formula & symmetry & case & functional & remark & result \\
\hline
hydroxylated monoclinic HfO2(-111), with 2.3 terminal OH and 2.3 bridging OH per nm² & - & band of the antisymmetric N-C stretch of CH3 bonded to N (one mode per cell) at the reacting site after the step O-H* + SiMe2(NMe2)2 → O-SiMe2(NMe2)* + HNMe2, 1.3 nm² cell & rev-vdW-DF2 & the product may have lower forms & avg. bond length (stretching bonds) 1.491 Å \\
H interstitial in amorphous In-Al-Zn-O (In:Al:Zn = 3:1:2) & - & -1 charge state, H–Zn bond lengths 1.67 Å and 1.68 Å, shortest H···O distance 2.50 Å & DFT (r2SCAN) & a learned potential made the glass; this method's wavenumbers just missed their lab check & highest hydrogen mode frequency, harmonic 1379 1/cm; Bader charge of H -0.41 e \\
As$_2$Se$_3$ & #12 & substitutional lead on the arsenic site, at the 4i position with 3 Se nearest neighbours at 2.47 Å on average & r²SCAN+rVV10 with HSE06 band edges & this method missed its lab check & maximum stable charge state 0.00 e; lower end of the stable charge-state range -1 e \\
copper (111) (clean starting surface, added hydrogen coverage 1.5 nm⁻²) & - & recoil ejection of CuH from the surface, kick along the outward normal to the group CuH as a whole with ligands that it shared with its neighbours, which has 9 Cu-Cu and 2 H-Cu bonds to the surface and whose Cu lies 0.96 Å below the highest atom, 0.66 nm² cell at 0 K & r²SCAN+rVV10 on r²SCAN geometries & the same calculation in r2SCAN missed its lab check on differences between elements' cohesive energies & frozen-geometry removal energy E$_{rem}$ of neutral CuH 5.13 eV \\